Cl substituting for Sc at the Σ11 (113)[1-10] symmetric tilt grain boundary in L12 Al3Sc, 0.9 at/nm² of solute by DFT-r2SCAN (remark: not checked against measurements) -> segregation energy at the most favorable site relative to the corresponding bulk Al<sub>3</sub>Sc site, negative if segregating -1.71 eV